Formula  Symmetry  System  Functional  Remark  Isotropic HFCC of ²⁹Si [MHz]  Axial spin-dipolar term b of the ²⁹Si A-tensor (A∥ = a_iso + 2b) [MHz]
4H-SiC  P6₃mc, no. 186  substitutional mercury impurity at the silicon site (HgSi), 4H polytype, charge -1, spin 1/2, on the hexagonal site of Si, about C1 symmetry, nucleus: Si with 4 C at 1.85 to 1.89 Å, 1.85 Å from the atom with the most spin  PBEsol on HSE06 geometries  rough, as it's sensitive to the k-mesh; the isotropic part lacks core polarization  15.6  -1.13
Si  -  substitutional selenium complexed with substitutional gold (SeSi–AuSi), charge +2, spin 1/2, about Cs symmetry, nucleus: Si with 4 Si at 2.35 to 2.37 Å, 7.82 Å from the atom with the most spin, mean of 2 alike  DD-PBE0 on HSE06 geometries  the isotropic part lacks core polarization  -8.72  -2.63